Task: estimate the DFT-r2SCAN result for Mo1 O3 (1 1 0) in Cmcm (terminated by O over Mo).
Answer: surface energy 0.28 J/m²

Q: What does DFT-r2SCAN give for Mn (2 1 1) in I-43m (terminated by 5 Mn (out of 6 Mn) over 2 Mn)?
A: The work function is 3.94 eV.
As measured, Mn (α, I-43m) has a work function of 3.83 eV.

Task: estimate the r2SCAN+rVV10 result for Cr1 Nb1 Se5 (0 0 1) in P21/m (terminated by half a plane of Se over NbSe).
Answer: surface energy 0.45 J/m²

Q: What does r2SCAN with HSE06 band edges give for Ca vacancy in CaCuN in P42/mmc (remark: further charges may be stable)?
A: The unpaired electrons (charge -1) is 1 and the unpaired electrons (charge -2) is 0.00.

Q: What does DFT-r2SCAN give for the As-Mg pair (AsSi–MgSi) in 4H-SiC?
A: The binding energy (positive if they attract) (As_Si(+1) + Mg_Si(0) → As_Si–Mg_Si(+1)) is 0.16 eV, the binding energy (positive if they attract) (As_Si(+1) + Mg_Si(-1) → As_Si–Mg_Si(0)) is 0.48 eV and the binding energy (positive if they attract) (As_Si(+1) + Mg_Si(-2) → As_Si–Mg_Si(-1)) is 0.86 eV.

Q: What does DFT-r2SCAN give for the (001) surface of BaSiO3 in P212121 (ending in O over Ba)?
A: The outer atoms move out from slab middle (O) is -0.08 Å.

Task: estimate the DFT-r2SCAN result for Ca1 Cu1 Pt1 Si2 (0 0 1) in I-4m2 (terminated by half a plane of Ca over Si).
Answer: tensile surface stress averaged over directions 0.1 N/m

Q: What does r2SCAN with HSE06 band edges give for a substitutional Hf impurity at the La site (HfLa) in La2Zr2O7 pyrochlore (in the growth limit that most favours this defect) (remark: further charges may be stable)?
A: The formation energy with Fermi level at valence band top (charge +1) is -3.37 eV, the formation energy with Fermi level at valence band top (charge -1) is 5.44 eV, the formation energy with Fermi level at valence band top (charge -2) is 10.27 eV and the formation energy with Fermi level at valence band top (charge -3) is 14.68 eV.

Q: What does r2SCAN with HSE06 band edges give for Sn on the Ca site (SnCa) in Ca2 O4 Sn1 in Pbam (remark: further charges may be stable)?
A: The zero phonon line (hole capture at charge 0) is 3.07 eV, the relaxation energy (hole capture at charge 0) is 1.02 eV, the mean phonon energy (hole capture at charge 0) is 54 meV, the lower bound on the Huang Rhys factor (hole capture at charge 0) is 18.8, the classical barrier to nonradiative capture (hole capture at charge 0) is 1.02 eV and the emission peak if radiative (hole capture at charge 0) is 2.04 eV.

Task: estimate the DFT-r2SCAN result for N1 Pr3 S3 in Pnma.
Answer: volume 23.8 Å³ per atom

Task: estimate the DFT-r2SCAN result for Bi2 La5 O12 (1 1 0) in C2/m (terminated by half a plane of LaO2 over 2 O).
Answer: surface energy 0.62 J/m²

Task: estimate the DFT-r2SCAN result for the (100) surface of Mg4ZrAg in P4/mmm (ending in half a plane of Mg2Ag over Mg2Zr).
Answer: outer atoms move out from slab middle (Ag) -0.20 Å